Computed values

Crystal  Symmetry  System  Method  Remark  Specific surface energy [J/m2]
Zn3HgSTe3  Amm2, No. 38  (010) facet, 12.7 Å film  SevenNet-0 (machine-learned potential)  -  0.20
AuAl intermetallic  Pnma, No. 62  (100) facet, 12.4 Å film  DFT (LDA)  doubtful: it includes the strain energy of another functional's geometry  1.42
scandium zirconium carbide (Sc2Zr3C4)  C2/m, No. 12  (001) facet, 14.1 Å film  DFT-r2SCAN  -  1.50
Y2VAsO8  I-4m2  (100) surface, 10.6 Å film  SevenNet-0+D3(BJ) (machine-learned potential)  -  0.75
MgCd4O5  I-4  (100) surface, 7.8 Å film  DFT-HSE06  doubtful: it includes the strain energy of another functional's geometry  1.58
zirconium germanide (Zr2Ge)  P4/nmm, No. 129  (100) facet, 9.8 Å film  DFT-HSE06  doubtful: it includes the strain energy of another functional's geometry  1.92
Mg8La  I4/mmm  (110) surface, 20.3 Å film  HSEsol  doubtful: it includes the strain energy of another functional's geometry  0.81
calcium platinum silicide (CaPtSi)  P213, No. 198  (001) facet, 12.6 Å film  r2SCAN+SOC  doubtful: it includes the strain energy of another functional's geometry  1.38
ordered Cs0.6Rb0.4I  C2/m, No. 12  (100) facet, 15.3 Å film  PET-MAD-S 1.6 (machine-learned potential)  -  0.25
lead ruthenium oxide (PbRu2O6)  P-31m, No. 162  (10-11) facet, 13.4 Å film  DFT-PBEsol  -  0.62
CoAuCu4Sn6 intermetallic  C2/m, No. 12  (100) facet, 18.7 Å film  HSE12  doubtful: it includes the strain energy of another functional's geometry  1.00
YFeAl4 intermetallic  Pmma, No. 51  (001) facet, 6.7 Å film  PET-OMat-S (machine-learned potential)  -  1.16
Ni7Zn3 intermetallic  C2/m, No. 12  (010) facet, 5.4 Å film  DFT-PBEsol  -  2.22
ScZn2Ga2 intermetallic  I4/mmm, No. 139  (100) facet, 5.9 Å film  DFT-PBEsol  -  1.42
Au2CuIn intermetallic  I4/mmm, No. 139  (100) facet, 6.3 Å film  PET-OMAD-S (machine-learned potential)  -  0.96
KSrBi intermetallic  P63/mmc, No. 194  (10-10) facet, 20.4 Å film  DFT-PBEsol  -  0.81